4H-SiC in P6₃mc, #186, interstitial Fe atom, 4H polytype, charge 0, spin 1, about C3v symmetry, nucleus: C with 1 Fe at 1.83 Å and 4 Si at 1.84 to 2.05 Å, 1.83 Å from the atom with the most spin by HSE -> isotropic ¹³C hyperfine coupling a -3.56 MHz, axial ¹³C hyperfine coupling b (A∥ = a + 2b) -4.16 MHz, net spin on the atom (in its Voronoi cell) 0.240 electrons, net s spin on the atom (in its PAW sphere) 0.003 electrons, net p spin on the atom (in its PAW sphere) 0.116 electrons
reaction RhCp(CO)2* → Rh(CO)2* + (Cp)* on Si-terminated MnP-type RhSi(011) (axes b < a < c) by rev-vdW-DF2 (remark: this method missed its lab check; the saddle is mainly another motion than the bond's breaking) -> activation barrier from the adsorbed reactant 0.34 eV, energy of the transition state relative to the gas-phase reactant -1.63 eV
an isolated pair of neutral Ni and W atoms, lowest electronic state found, relative to the separate atoms by scalar-relativistic LDA (remark: not checked against measurements; lacks spin-orbit coupling, which matters here) -> interaction energy (1 Å apart) 132.0 eV, interaction energy (1.1 Å apart) 77.00 eV, interaction energy (1.2 Å apart) 44.20 eV, interaction energy (1.3 Å apart) 24.57 eV, interaction energy (1.4 Å apart) 12.80 eV, interaction energy (1.5 Å apart) 5.654 eV
the aqueous cleavage of the Ta-O bond of TaO(OH)2-OTaO(OH)2 (a cluster model of Ta2O5) by H2PO4⁻, 3 further explicit waters, etchant at 1 mol/L, a path on which the metal first binds the new group by ωB97M-V/C-PCM//B3LYP-D4 (remark: this method missed its lab check; includes the metal's uptake of water; the metal may hold too few waters; forms with a further bridge, which can be much lower, were left out) -> Gibbs energy of the reactant complex relative to the separated reactants (25 °C) -81.8 kJ/mol, Gibbs energy of the first transition state relative to the separated reactants (Ta-O forms, 25 °C) -77.8 kJ/mol, Gibbs energy of the first intermediate relative to the separated reactants (with the bond whole and a new group other than water on the metal, 25 °C) -138.1 kJ/mol, Gibbs energy of the second transition state relative to the separated reactants (H transfer, 25 °C) -89.0 kJ/mol, Gibbs energy of the second intermediate relative to the separated reactants (with the bond whole and a new group other than water on the metal, 25 °C) -93.1 kJ/mol, Gibbs energy of the product complex relative to the separated reactants (25 °C) -48.0 kJ/mol
the gas-phase reaction Sb(nPr)Cl2 → SbCl2 + nPr by PBE0-D3(BJ) -> bond dissociation enthalpy at 298 K 230.6 kJ/mol, reaction entropy at 298 K and 1 bar 186 J/(mol K)
gaseous AlH3(NEtMe2), name: (ethyldimethylamine)trihydridoaluminium (DMEAA) by ωB97X-D3(BJ) -> zero-point energy 4.735 eV
gaseous AlCl3(py), name: trichloro(pyridine)aluminium by binary-encounter-Bethe (BEB) theory on Hartree-Fock orbitals with an ωB97M-V threshold (remark: not checked against measurements) -> electron-impact ionization rate coefficient (Maxwellian electrons, kT = 2 eV) 3.8e-16 m³/s, electron-impact ionization rate coefficient (Maxwellian electrons, kT = 3 eV) 3.7e-15 m³/s, electron-impact ionization rate coefficient (Maxwellian electrons, kT = 5 eV) 2.7e-14 m³/s, electron-impact ionization rate coefficient (Maxwellian electrons, kT = 10 eV) 1.5e-13 m³/s
the reaction SiH2Cl* → SiH2* + Cl* on W(110) by optB88-vdW//rev-vdW-DF2 (remark: not checked against measurements) -> reaction energy (each species adsorbed separately) -0.78 eV
wurtzite GaN, Zn-on-Ga substitution, charge 0, spin 1/2, about Cs symmetry, nucleus: Ga with 4 N at 1.93 to 1.95 Å, 1.94 Å from the atom with the most spin, mean of 2 alike by HSE -> quadrupole coupling eQVzz/h of ⁶⁹Ga 8.76 MHz, field-gradient asymmetry η 0.38, net spin on the atom (in its Voronoi cell) -0.005 electrons, net s spin on the atom (in its PAW sphere) -0.005 electrons, net p spin on the atom (in its PAW sphere) -0.006 electrons, net d spin on the atom (in its PAW sphere) 0.008 electrons
gas-phase reaction AlMe2(NMe2) → AlHMe2 + MeN=CH2 by transition-state theory on CCSD(T)//PBE0-D3(BJ) (remark: not checked against measurements; the saddle lies below the separated products) -> log10 of the high-pressure rate constant in s⁻¹ (200 °C) -5.3, log10 of the high-pressure rate constant in s⁻¹ (300 °C) -2.0, log10 of the high-pressure rate constant in s⁻¹ (400 °C) 0.3
InGaZnO₄ (amorphous, low density, 5.53 g/cm³), O atom (bonded to 1 In, 1 Ga and 1 Zn; 2.28 Å from the defect) at interstitial H (charge -1; as a hydroxyl; nearest metals Zn at 2.4 Å, Zn at 2.4 Å, Ga at 2.5 Å, In at 2.9 Å and Ga at 2.9 Å) by HSE06 on r²SCAN geometries (remark: such values missed their lab check; a learned potential made the glass; metals trap two of the electrons, and in HSE06 such forms are almost never as stable as charge +1; includes a lasting rearrangement of the glass) -> quadrupole coupling C_Q of ¹⁷O 4.94 MHz
MoO₂(NH)Cl* decomposition to MoO₂(NH)* + Cl* over Mo/N-terminated β-Mo₂N(001) by optB88-vdW//rev-vdW-DF2 (remark: this method puts whole depositions too far uphill; the program warned about an electronic state) -> reaction energy (each species adsorbed separately) 0.12 eV
calcium-doped wurtzite ZnO (4.17% of cation sites), σ = 0, Zn₄₆Ca₂O₄₈ SQS (one configuration), homogeneous P reversal, wurtzite → h-BN-like → inverted wurtzite by r²SCAN+rVV10 (remark: not checked against measurements) -> switching barrier 100.3 meV per formula unit, energy of the reversed state relative to the start, with the dopants left in place 0.0 meV per formula unit, spontaneous polarization (half the charge switched along c) 83.5 μC/cm²
bare rutile SnO2(110), reaction Sn* + TiCl4(g) → [1 Ti in Sn's place]* + SnCl4(g) at a top Sn atom (originally bonded to 5 O), 1.29 nm² cell by ωB97M-V//r²SCAN+rVV10 (remark: not checked against measurements; sensitive to the slab's thickness) -> reaction energy of the conversion -0.80 eV
β-Ga₂O₃ in C2/m, #12, W-on-Ga substitution, charge-state-specific ground-state geometry by r²SCAN (remark: not checked against measurements) -> transition level above valence band (+3/+2) 1.26 eV, pressure coefficient of the transition level's height above the valence band (+3/+2) -9 meV/GPa, pressure coefficient of the transition level's depth below the conduction band (+3/+2) 54 meV/GPa
cyclo[C(CH)CHCHCHCH] adsorbed on Rh(111) by rev-vdW-DF2 -> shortest bond from adsorbate C to surface Rh 2.04 Å, longest C-C bond length within the adsorbate 1.49 Å
gas-phase dissociation AlH2(NEt2) → AlH2 + NEt2 by ωB97M-V//ωB97X-D3(BJ) (remark: not checked against measurements) -> bond dissociation energy at 0 K 4.05 eV
monoclinic (P21/c) Hf0.5Zr0.5O2 with La on 6.25% of the cation sites, Ge on 3.12% of the cation sites and compensating vacancies on 1.56% of the O sites, stress-free, one quasi-random Zr15Hf14La2GeO63 cell by HSE (remark: not checked against measurements) -> calculated band gap (counting any defect levels) 5.08 eV
gallium zinc oxide (amorphous, 1 Ga per 2 Zn), O atom (bonded to 3 Ga; 2.31 Å from the defect) at interstitial H (charge -1; as a hydroxyl; nearest metals Ga at 2.3 Å, Zn at 2.4 Å, Ga at 2.7 Å, Ga at 2.8 Å and Zn at 2.9 Å) by r²SCAN (remark: such values missed their lab check; a learned potential made the glass; metals trap two of the electrons, and in HSE06 such forms are almost never as stable as charge +1) -> quadrupole coupling C_Q of ¹⁷O 5.37 MHz, field-gradient asymmetry η 0.30
indium gallium oxide (amorphous, 2 In per 1 Ga), In atom (bonded to 6 O; 3.59 Å from the defect) at an O vacancy (charge +2; the missing O was bonded to 2 In and 2 Ga; nearest metals Ga at 2.2 Å, In at 2.6 Å, In at 2.7 Å, Ga at 2.7 Å and Ga at 3.4 Å) by LAK on r²SCAN geometries (remark: such values missed their lab check, which had only other elements; a learned potential made the glass) -> quadrupole coupling C_Q of ¹¹⁵In -159 MHz
PtSi in Pnma, #62, O atoms randomly occupying interstitial sites, defect-to-lattice-site ratio 6.0:100 by GGA-PBEsol (remark: the perfect host distorts too; many defects may have changed form on relaxing) -> typical distance from O to the nearest O 4.25 Å, typical distance from O to the nearest Pt 2.15 Å, typical distance from O to the nearest Si 1.68 Å, typical distance from Pt to the nearest Pt 2.83 Å, typical distance from Pt to the nearest Si 2.39 Å, typical distance from Si to the nearest Si 2.83 Å
cubic Sc₂O₃ in Ia3̄, #206, F-on-O substitution neighboring a vacancy on the O sublattice, charge-state-specific ground-state geometry by DD-r²SCAN (remark: not checked against measurements) -> lowest principal value of the elastic dipole (positive if it expands the crystal) (charge +1, Fermi level at the valence band top) 0.2 eV, middle principal value of the elastic dipole (positive if it expands the crystal) (charge +1, Fermi level at the valence band top) 0.9 eV, highest principal value of the elastic dipole (positive if it expands the crystal) (charge +1, Fermi level at the valence band top) 2.5 eV
gaseous Mo(NtBu)(OH)2, name: (tert-butylimido)dihydroxomolybdenum by ωB97M-V//ωB97X-D3(BJ) (remark: a ground state's spin is unsure) -> change in the cation's energy on relaxing from the neutral's geometry -0.16 eV, change in the anion's energy on relaxing from the neutral's geometry -0.64 eV
gaseous SnClBr2, name: dibromochlorotin by ωB97M-V//ωB97X-D3(BJ) -> Br 4p share of the extra electron's orbital in the relaxed anion 37 %, Sn 5s share of the extra electron's orbital in the relaxed anion 28 %, Sn 5p share of the extra electron's orbital in the relaxed anion 21 %, Cl 3p share of the extra electron's orbital in the relaxed anion 12 %, root-mean-square radius of the extra electron's orbital in the relaxed anion 2.4 Å
SiClI on Si-terminated CoSi₂(111) by optB88-vdW//rev-vdW-DF2 (remark: the same calculation in rev-vdW-DF2 missed its lab check) -> formation energy (against HCl(g), SiH4(g), HI(g) and H2(g)) -2.46 eV
fragmentation of adsorbed CH₂NCH₂ into CH₂N and CH₂ adspecies on Si-terminated NiSi₂(111) by harmonic transition-state theory on r²SCAN+rVV10//rev-vdW-DF2 (remark: the same calculation in rev-vdW-DF2 missed its lab check on barriers) -> log10 of the forward rate constant in s⁻¹ (200 °C) -1.8, log10 of the forward rate constant in s⁻¹ (300 °C) 1.1, log10 of the forward rate constant in s⁻¹ (400 °C) 3.1, log10 of the backward rate constant in s⁻¹ (300 °C, per site at unit coverages) 2.6
short-circuited metal-insulator-metal stack of Mo(110), monoclinic P21/c HfO₂(001) and Mo(110), 8 cation planes thick, clamped to the polar phase's lattice, twofold axis a along the polar phase's long axis, bcc Mo strained to fit the film, abrupt single-domain model by LDA on r²SCAN+rVV10 geometries (remark: not checked against measurements) -> out-of-plane electric field in the film (magnitude) 0.0 MV/cm
hydroxylated m-ZrO₂(1̄11) slab with 4.5 bridge-bonded OH per nm² of surface, C atom (in C3H9Si; bonded to 3 H and Si; one of 3 alike) of reacted SiMe3Cl (split into C3H9Si (on O) and Cl (on Zr)), surface coverage 0.75 nm⁻² by r²SCAN+rVV10 (remark: other products may be lower) -> bond length C-H 1.09 Å, bond length C-Si 1.87 Å, height above the adsorbate-free surface's top heavy atom 1.7 Å
CdRuY₄ in F4̄3m, #216, structure optimized with r2SCAN by r²SCAN with spin–orbit coupling + Boltzmann transport with a constant mean free path (remark: the same calculation in r2SCAN missed its lab check) -> apparent carrier density from the size of the mean Hall coefficient at 295 K 3.44 ×10²² cm⁻³, Hall mobility at 295 K per nm of mean free path 0.281 cm²/(V s)
gas-phase reaction [Mg(iBu)2]2 → 2 Mg(iBu)2 by a collision-limit estimate on r²SCAN-D4//PBE0-D3(BJ) (remark: not checked against measurements) -> log10 of an upper bound on the high-pressure rate constant in s⁻¹ (200 °C) 7.0, log10 of an upper bound on the high-pressure rate constant in s⁻¹ (300 °C) 9.2, log10 of an upper bound on the high-pressure rate constant in s⁻¹ (400 °C) 10.8
the first transition state in the aqueous oxidation of the Ga-N bond of Ga(OH)2(H2O)-NH2 (a cluster model of GaN) by H2O2, 3 further explicit waters, etchant at 1 mol/L, multistep oxidation; at this point: Ga-O forms and 2 H transfers by ωB97M-V/SMD//B3LYP-D4 -> Ga-N Wiberg bond order (bond to the leaving group) 0.41, intrinsic atomic orbital charge on the central Ga 1.30 e, intrinsic atomic orbital charge on the leaving N -0.77 e, Ga-O Wiberg bond order (forming bond) 0.35
free pair of neutral hafnium and iridium atoms, lowest state found, E(AB) − E(A) − E(B) by scalar-relativistic ωB97M-V (remark: not checked against measurements) -> interaction energy (0.45 Å apart) 7332.6 eV, interaction energy (0.5 Å apart) 5153.5 eV, interaction energy (0.6 Å apart) 2602.9 eV, interaction energy (0.7 Å apart) 1406.2 eV, interaction energy (0.8 Å apart) 794.3 eV, interaction energy (0.9 Å apart) 460.0 eV